ZnAl2GeN4 (space group I-42m, #121) | self-consistent phonons (a learned potential corrected by r2SCAN, on DFT's structure as the potential relaxed it when warm) | minimum T with no imaginary phonon modes (SCPH + r²SCAN-corrected MLIP) 0.0 K | σ^A (600 K, SCPH, r2SCAN-corrected MLIP, no zero-point motion) 0.20 | static ω of the softest cell-doubling phonon (T = 600 K, SCPH, r²SCAN-corrected ML potential) 140 cm^-1 | static ω(Γ) of the lowest optical branch at T = 600 K (SCPH, ML potential corrected to r2SCAN) 188 cm^-1 | SCPH static frequency of the lowest Γ-point optical mode (if polar) at 600 K with an r2SCAN-corrected MLIP 188 cm^-1 | minimum static SCPH frequency in the supercell at 600 K with a machine-learned potential corrected to r2SCAN 98 cm^-1
BaSrPtZn (space group R3m, #160), temperature: 300 | self-consistent phonons (a learned potential corrected by r2SCAN+rVV10, on DFT's structure as the potential relaxed it when warm) | minimum T with no imaginary phonon modes (SCPH + r²SCAN-corrected MLIP) 0.0 K | σ^A (300 K, SCPH, r2SCAN-corrected MLIP, no zero-point motion) 0.25